orthorhombic HNiZr (No. 63) | r2SCAN meta-GGA | Fermi-level density of states: 0.47 per eV per atom
Hf2Ti3Ge4 (P21/c) | r2SCAN meta-GGA | Fermi-level density of states: 0.60 per eV per atom
monoclinic AuSe4Sn (No. 12) | r2SCAN+rVV10 | Fermi-level density of states: 0.29 per eV per atom
orthorhombic Ag2YZn5 (No. 71) | r2SCAN meta-GGA | Fermi-level density of states: 0.36 per eV per atom
tetragonal AgIn3La12 (No. 123) | r2SCAN meta-GGA | Fermi-level density of states: 1.16 per eV per atom
rhombohedral Co3NiTe8 (No. 166) | r2SCAN+rVV10 | Fermi-level density of states: 0.40 per eV per atom
hexagonal AgBaMg (No. 189) | r2SCAN meta-GGA | Fermi-level density of states: 0.80 per eV per atom
orthorhombic B3C2Gd2 (No. 65) | r2SCAN meta-GGA | Fermi-level density of states: 0.23 per eV per atom
orthorhombic Ge3Ru2Sr (No. 63) | r2SCAN meta-GGA | Fermi-level density of states: 0.42 per eV per atom
orthorhombic CrV6W (No. 65) | r2SCAN meta-GGA | Fermi-level density of states: 1.22 per eV per atom
Zr4CoRu3 (P4/mmm) | r2SCAN meta-GGA | Fermi-level density of states: 0.38 per eV per atom
hexagonal Al3CoY10 (No. 194) | r2SCAN meta-GGA | Fermi-level density of states: 0.77 per eV per atom
La8CoRu2 (C2/m) | r2SCAN meta-GGA | Fermi-level density of states: 0.96 per eV per atom
orthorhombic BGaRu2 (No. 63) | r2SCAN meta-GGA | Fermi-level density of states: 0.31 per eV per atom
monoclinic Ga4La3Ru2 (No. 12) | r2SCAN meta-GGA | Fermi-level density of states: 0.44 per eV per atom
tetragonal CuPdZn2 (No. 123) | r2SCAN meta-GGA | Fermi-level density of states: 0.34 per eV per atom
β-HV2 (No. 12) | r2SCAN meta-GGA | Fermi-level density of states: 0.71 per eV per atom
Y3SnTe2 (Immm) | r2SCAN+rVV10 | Fermi-level density of states: 0.31 per eV per atom
triclinic Ti3ZnZr (No. 2) | r2SCAN meta-GGA | Fermi-level density of states: 1.07 per eV per atom
tetragonal La2Pd3Sn4Zn (No. 115) | r2SCAN meta-GGA | Fermi-level density of states: 0.38 per eV per atom
Sr3YMn2O8 (Amm2) | r2SCAN+U | Fermi-level density of states: 0.052 per eV per atom
BaMo3Te3 (P63/m) | r2SCAN+rVV10 | Fermi-level density of states: 0.42 per eV per atom
orthorhombic Ca6InNi2 (No. 71) | r2SCAN meta-GGA | Fermi-level density of states: 0.57 per eV per atom
CoV2Te6 (C2/m) | r2SCAN+rVV10 | Fermi-level density of states: 0.49 per eV per atom